{"compound": "P2SbSn4", "space_group": "R-3m", "system": "(10-11)-oriented surface, film thickness 7.0 Å", "method": "DFT (r2SCAN)", "surface formation energy [J/m^2]": 0.47}
{"compound": "CoCu", "space_group": "R-3m", "system": "(11-20)-oriented surface, film thickness 5.0 Å", "method": "PBEsol+SOC", "remark": "doubtful: it includes the strain energy of another functional's geometry", "surface formation energy [J/m^2]": 2.36}
{"compound": "GaHf2N", "space_group": "P63/mmc", "system": "(10-10)-oriented surface, film thickness 8.3 Å", "method": "DFT (r2SCAN)", "surface formation energy [J/m^2]": 2.39}
{"compound": "GeNiSr2", "space_group": "R3m", "system": "(11-20)-oriented surface, film thickness 8.4 Å", "method": "DFT (PBEsol)", "surface formation energy [J/m^2]": 0.74}
{"compound": "Au4GaHf", "space_group": "Cmmm", "system": "(100)-oriented surface, film thickness 7.3 Å", "method": "SevenNet-l3i5 (machine-learned potential)", "surface formation energy [J/m^2]": 0.60}
{"compound": "MoNbW4", "space_group": "P3m1", "system": "(11-20)-oriented surface, film thickness 4.5 Å", "method": "MS-B86bl", "remark": "doubtful: it includes the strain energy of another functional's geometry", "surface formation energy [J/m^2]": 3.15}
{"compound": "CsClF6", "space_group": "R-3", "system": "(11-20) surface, 7.9 Å film", "method": "DFT (LDA)", "surface formation energy [J/m^2]": 0.17}
{"compound": "BaLaNO", "space_group": "Pca21", "system": "(100)-oriented surface, film thickness 11.1 Å", "method": "vdW-DF-cx", "remark": "doubtful: it includes the strain energy of another functional's geometry", "surface formation energy [J/m^2]": 0.85}
{"compound": "CoHfSi3", "space_group": "Cmmm", "system": "(100)-oriented surface, film thickness 7.6 Å", "method": "BEEF-vdW", "remark": "doubtful: it includes the strain energy of another functional's geometry", "surface formation energy [J/m^2]": 1.89}
{"compound": "Ag4Cu", "space_group": "I4/m", "system": "(101)-oriented surface, film thickness 10.0 Å", "method": "DFT (PBEsol)", "surface formation energy [J/m^2]": 1.32}
{"compound": "HfIrSn", "space_group": "F-43m", "system": "(110)-oriented surface, film thickness 11.1 Å", "method": "mBEEF", "remark": "doubtful: it includes the strain energy of another functional's geometry", "surface formation energy [J/m^2]": 1.66}
{"compound": "CuPt2Sc4Zn", "space_group": "R-3m", "system": "(11-20)-oriented surface, film thickness 9.2 Å", "method": "hybrid DFT (HSE06)", "remark": "doubtful: it includes the strain energy of another functional's geometry", "surface formation energy [J/m^2]": 1.34}
{"compound": "Na2TlNbO4", "space_group": "I-42m", "system": "(100) surface, 11.8 Å film", "method": "DFT (r2SCAN)", "remark": "doubtful: it includes the strain energy of another functional's geometry", "surface formation energy [J/m^2]": 0.56}
{"compound": "Y3Rh2NiIn3", "space_group": "P-62m", "system": "(10-10) surface, 12.8 Å film", "method": "hybrid DFT (HSE06)", "remark": "doubtful: it includes the strain energy of another functional's geometry", "surface formation energy [J/m^2]": 1.40}
{"compound": "Ag2Cl3Na", "space_group": "I4/mmm", "system": "(100)-oriented surface, film thickness 9.7 Å", "method": "PET-OMAD-S+D3(BJ) (machine-learned potential)", "surface formation energy [J/m^2]": 0.62}
{"compound": "Ga2Rh3V", "space_group": "P4/mmm", "system": "(110)-oriented surface, film thickness 6.0 Å", "method": "DFT (r2SCAN)", "surface formation energy [J/m^2]": 1.90}
{"compound": "SrAg2Te2", "space_group": "C2/c", "system": "(110) surface, 9.7 Å film", "method": "hybrid DFT (HSE06)", "surface formation energy [J/m^2]": 0.28}
{"compound": "Au2Ba2Sn", "space_group": "Immm", "system": "(100)-oriented surface, film thickness 9.5 Å", "method": "SevenNet-0 (machine-learned potential)", "surface formation energy [J/m^2]": 0.38}
{"compound": "Al2NiPtTi2", "space_group": "P-6m2", "system": "(11-20)-oriented surface, film thickness 8.7 Å", "method": "hybrid DFT (HSE06)", "remark": "doubtful: it includes the strain energy of another functional's geometry", "surface formation energy [J/m^2]": 2.07}
{"compound": "MgPt2Y", "space_group": "P4/mmm", "system": "(110)-oriented surface, film thickness 4.9 Å", "method": "HSE12+SOC", "remark": "doubtful: it includes the strain energy of another functional's geometry", "surface formation energy [J/m^2]": 1.11}
{"compound": "GaInLaY", "space_group": "F-43m", "system": "(110)-oriented surface, film thickness 7.9 Å", "method": "rMS-RPBEl", "remark": "doubtful: it includes the strain energy of another functional's geometry", "surface formation energy [J/m^2]": 0.90}
{"compound": "fcc palladium", "system": "(311)-oriented surface, film thickness 10.5 Å", "method": "CHGNet 0.3.0 (machine-learned potential)", "surface formation energy [J/m^2]": 1.19, "experiment": "Pd (fcc, Fm-3m): mean surface energy 2.1 J/m²"}
{"compound": "Fe5ScTa4", "space_group": "P4/mmm", "system": "(101)-oriented surface, film thickness 8.9 Å", "method": "CHGNet 0.3.0 (machine-learned potential)", "surface formation energy [J/m^2]": 1.70}
{"compound": "BaCuBSe3", "space_group": "C2/m", "system": "(100) surface, 15.4 Å film", "method": "rev-vdW-DF2", "remark": "doubtful: it includes the strain energy of another functional's geometry", "surface formation energy [J/m^2]": 0.50}